Calculated properties

Task: estimate the rev-vdW-DF2 result for CH2C(O)CHC(O)O adsorbed on Cu(111).
Answer: shortest adsorbate-to-substrate C–Cu bond distance 2.15 Å, shortest adsorbate-to-substrate O–Cu bond distance 2.00 Å, d_max(C-C) within the adsorbate 1.47 Å and longest C-O bond length in the adsorbate 1.33 Å